Within SevenNet-l3i5 (machine-learned potential), a neutral Mg vacancy defect (site 1 of 2) in Mg3Pd12Ag (P4/mmm) (32-atom simulation cell, with respect to the elemental phases) is found to have a defect formation enthalpy ΔHf of 3.03 eV.
A neutral F vacancy defect (site 3 of 3) in SrCuNiF6 (C2) (27-atom simulation cell, with respect to the elemental phases) was studied in PBEsol, where its defect formation enthalpy ΔHf equals 3.48 eV.
A neutral Au vacancy defect in Sr2AuGe3 (Fmmm) (24-atom simulation cell, with respect to the elemental phases) was studied in PET-OMat-S (machine-learned potential), where its defect formation enthalpy ΔHf equals 1.06 eV.
Within optB88-vdW, a neutral Sr vacancy defect (16-fold site) in Sr3Zn2Al7 (C2/m) (36-atom simulation cell, with respect to the elemental phases) (remark: doubtful: it includes the strain energy of another functional's geometry) is found to have a defect formation enthalpy ΔHf of 1.87 eV.